First-principles data

With HSE06 on r2SCAN geometries, we obtain for rhombohedral InGaZnO4 (R3m) with Ce substituting for 11.1% of the Ga (1.4×10²¹ dopants per cm³) (crystal with Ga and Zn in separate layers, periodic array of neutral dopants, at the undoped r2SCAN lattice, no spin-orbit coupling) (remark: not checked against measurements; the conduction band edge is ill-defined) a shift on doping of the lowest level into which the conduction band edge splits (majority spin) of -0.286 eV, a spectral weight of the lowest level into which the conduction band edge splits (majority spin) of 38 %, a shift on doping of the second-lowest level into which the conduction band edge splits (majority spin) of 0.419 eV and a spectral weight of the second-lowest level into which the conduction band edge splits (majority spin) of 53 %.

With LAK on r2SCAN geometries, we obtain for 4H-SiC (P63mc) doped with gallium to 1.0×10²¹ cm⁻³ (2.08% of the silicon sites) (periodic array of neutral dopants, site beside 4 C (hexagonal), at the undoped r2SCAN lattice, site symmetry 3m, no spin-orbit coupling) (remark: not checked against measurements; another form is close in energy, and other methods may prefer it) a shift on doping of the lowest level into which the conduction band edge splits of 0.055 eV, a spectral weight of the lowest level into which the conduction band edge splits of 88 %, a shift on doping of the second-lowest level into which the conduction band edge splits of 0.249 eV and a spectral weight of the second-lowest level into which the conduction band edge splits of 11 %.

Calculations on GaAs (F-43m) with Si on 3.7% of the Ga sites (8.1×10²⁰ cm⁻³) (periodic array of neutral dopants, at the undoped r2SCAN lattice, no spin-orbit coupling) with HSE06 on r2SCAN geometries (remark: not checked against measurements) yield a shift on doping of the lowest level into which the conduction band edge splits of -0.223 eV, a spectral weight of the lowest level into which the conduction band edge splits of 78 %, a shift on doping of the second-lowest level into which the conduction band edge splits of 0.272 eV and a spectral weight of the second-lowest level into which the conduction band edge splits of 21 %.

Calculations on GaAs (space group F-43m) doped with 6.9×10²⁰ cm⁻³ Se occupying 3.12% of the As sublattice (periodic array of neutral dopants, at the undoped r2SCAN lattice, no spin-orbit coupling) with TASK on r2SCAN geometries (remark: not checked against measurements) yield a shift on doping of the lowest level into which the conduction band edge splits of -0.120 eV, a spectral weight of the lowest level into which the conduction band edge splits of 91 %, a shift on doping of the second-lowest level into which the conduction band edge splits of 0.177 eV and a spectral weight of the second-lowest level into which the conduction band edge splits of 8 %.

Calculations on monoclinic β-Ga2O3 (C2/m) with 8.33% of the Ga atoms replaced by Ti (3.2×10²¹ cm⁻³) (periodic array of neutral dopants, site beside 6 O, at the undoped r2SCAN lattice, no spin-orbit coupling) with r2SCAN (remark: not checked against measurements; dopant states pin the Fermi level, so the carrier count is an estimate) yield a shift on doping of the lowest level into which the conduction band edge splits (majority spin) of 0.181 eV, a spectral weight of the lowest level into which the conduction band edge splits (majority spin) of 66 %, a shift on doping of the second-lowest level into which the conduction band edge splits (majority spin) of 0.373 eV and a spectral weight of the second-lowest level into which the conduction band edge splits (majority spin) of 28 %.

With r2SCAN, we obtain for GaAs (space group F-43m) doped with 3.4×10²⁰ cm⁻³ N occupying 1.56% of the As sublattice (periodic array of neutral dopants, at the undoped r2SCAN lattice, no spin-orbit coupling) (remark: not checked against measurements) a shift on doping of the lowest level into which the conduction band edge splits of -0.424 eV, a spectral weight of the lowest level into which the conduction band edge splits of 51 %, a shift on doping of the second-lowest level into which the conduction band edge splits of 0.234 eV and a spectral weight of the second-lowest level into which the conduction band edge splits of 42 %.

With TASK on r2SCAN geometries, we obtain for heavily Sn-doped ZnO (P6₃mc) at a doping level of 5.9×10²⁰ cm⁻³ (1.39% of Zn replaced) (periodic array of neutral dopants, at the undoped r2SCAN lattice, no spin-orbit coupling) (remark: not checked against measurements; the conduction band edge is ill-defined) a shift on doping of the lowest level into which the conduction band edge splits of -0.374 eV, a spectral weight of the lowest level into which the conduction band edge splits of 74 %, a shift on doping of the second-lowest level into which the conduction band edge splits of 0.709 eV and a spectral weight of the second-lowest level into which the conduction band edge splits of 24 %.

With r2SCAN, we obtain for rhombohedral InGaZnO4 (R3m) with W substituting for 11.1% of the In (1.4×10²¹ dopants per cm³) (crystal with Ga and Zn in separate layers, periodic array of neutral dopants, at the undoped r2SCAN lattice, site symmetry m, no spin-orbit coupling) (remark: not checked against measurements; its carriers are neither clearly free nor bound) a shift on doping of the lowest level into which the conduction band edge splits (majority spin) of -0.011 eV, a spectral weight of the lowest level into which the conduction band edge splits (majority spin) of 90 %, a shift on doping of the second-lowest level into which the conduction band edge splits (majority spin) of 0.527 eV and a spectral weight of the second-lowest level into which the conduction band edge splits (majority spin) of 9 %.

Calculations on substitutional Ge_(1−x)Te_x (Fd-3m, x = 3.12%, [Te] = 1.4×10²¹ cm⁻³) (periodic array of neutral dopants, at the undoped r2SCAN lattice, no spin-orbit coupling, conduction band edge taken at L) with HSE06 on r2SCAN geometries (remark: not checked against measurements) yield a shift on doping of the lowest level into which the conduction band edge splits of -0.539 eV, a spectral weight of the lowest level into which the conduction band edge splits of 23 %, a shift on doping of the second-lowest level into which the conduction band edge splits of -0.085 eV and a spectral weight of the second-lowest level into which the conduction band edge splits of 74 %.

With r2SCAN, we obtain for 3C-SiC (F-43m) with Ge on 1.56% of the C sites (7.6×10²⁰ cm⁻³) (periodic array of neutral dopants, at the undoped r2SCAN lattice, no spin-orbit coupling) (remark: not checked against measurements) a shift on doping of the lowest level into which the conduction band edge splits of -0.105 eV, a spectral weight of the lowest level into which the conduction band edge splits of 33 %, a shift on doping of the second-lowest level into which the conduction band edge splits of 0.031 eV and a spectral weight of the second-lowest level into which the conduction band edge splits of 66 %.

With r2SCAN, we obtain for substitutional Si_(1−x)Te_x (Fd-3m, x = 3.12%, [Te] = 1.5×10²¹ cm⁻³) (periodic array of neutral dopants, at the undoped r2SCAN lattice, no spin-orbit coupling) (remark: not checked against measurements) a shift on doping of the lowest level into which the conduction band edge splits of -0.311 eV, a spectral weight of the lowest level into which the conduction band edge splits of 75 %, a shift on doping of the second-lowest level into which the conduction band edge splits of 0.200 eV and a spectral weight of the second-lowest level into which the conduction band edge splits of 19 %.

With r2SCAN, we obtain for tellurium-doped Si3Ge (P-4m2) containing 7.5×10²⁰ cm⁻³ of substitutional Te_Ge (6.25% of that sublattice) (ordered alloy, periodic array of neutral dopants, at the undoped r2SCAN lattice, no spin-orbit coupling) (remark: not checked against measurements) a shift on doping of the lowest level into which the conduction band edge splits of -0.314 eV, a spectral weight of the lowest level into which the conduction band edge splits of 81 %, a shift on doping of the second-lowest level into which the conduction band edge splits of 0.236 eV and a spectral weight of the second-lowest level into which the conduction band edge splits of 14 %.

With LAK on r2SCAN geometries, we obtain for Si3Ge:As (P-4m2, 12.5% of Ge sites, [As] = 1.5×10²¹ cm⁻³) (ordered alloy, periodic array of neutral dopants, at the undoped r2SCAN lattice, no spin-orbit coupling) (remark: not checked against measurements) a shift on doping of the lowest level into which the conduction band edge splits of -0.218 eV, a spectral weight of the lowest level into which the conduction band edge splits of 90 %, a shift on doping of the second-lowest level into which the conduction band edge splits of 0.202 eV and a spectral weight of the second-lowest level into which the conduction band edge splits of 8 %.

With HSE06 on r2SCAN geometries, we obtain for 4H-SiC (P63mc) doped with germanium to 3.0×10²¹ cm⁻³ (6.25% of the carbon sites) (periodic array of neutral dopants, site beside 4 Si (hexagonal), at the undoped r2SCAN lattice, site symmetry 3m, no spin-orbit coupling) (remark: not checked against measurements; another form is close in energy, and other methods may prefer it) a shift on doping of the lowest level into which the conduction band edge splits of -0.482 eV, a spectral weight of the lowest level into which the conduction band edge splits of 22 %, a shift on doping of the second-lowest level into which the conduction band edge splits of -0.122 eV, a spectral weight of the second-lowest level into which the conduction band edge splits of 8 %, a shift on doping of the third-lowest level into which the conduction band edge splits of 0.112 eV and a spectral weight of the third-lowest level into which the conduction band edge splits of 62 %.

Calculations on SiGe (space group F-43m) doped with 7.3×10²⁰ cm⁻³ N occupying 3.12% of the Si sublattice (ordered alloy, periodic array of neutral dopants, at the undoped r2SCAN lattice, no spin-orbit coupling) with r2SCAN (remark: not checked against measurements) yield a shift on doping of the lowest level into which the conduction band edge splits of -0.418 eV, a spectral weight of the lowest level into which the conduction band edge splits of 12 %, a shift on doping of the second-lowest level into which the conduction band edge splits of 0.036 eV, a spectral weight of the second-lowest level into which the conduction band edge splits of 63 %, a shift on doping of the third-lowest level into which the conduction band edge splits of 0.168 eV and a spectral weight of the third-lowest level into which the conduction band edge splits of 23 %.